Calculated properties

| formula | symmetry | system | theory | density of states within about 0.2 eV of the Fermi energy [states/eV per atom] | spin polarization P close to the Fermi level [%] | maximum site-projected spin moment [μ_B] | measured |
|---|---|---|---|---|---|---|---|
| Mn3Si (trimanganese silicide) | Pm-3n, cubic | lattice parameters set to Mo3Si values | HSE06 | 0.410 | -58.09 | 3.928 | unstrained Mn3Si (Heusler type, Fm-3m): ordered moment = 0.2 μB (for Mn, Mn II site, approximate) |